Within PBE0-D3(BJ), the gas-phase reaction GeMe3(Me-amd) → GeMe3 + Me-amd (Me-amd: N,N'-dimethylacetamidinato) is found to have a shortest Ge-N distance to the leaving ligand in the reactant of 1.885 Å, a longest Ge-N distance to the leaving ligand in the reactant of 2.808 Å, a total Wiberg-Mayer bond order to the leaving ligand of 0.80, a relaxed force constant of the bond that breaks of 282 N/m, a Bader charge on the leaving ligand in the reactant of -0.60 e and an electronic dissociation energy to unrelaxed fragments of 358 kJ/mol.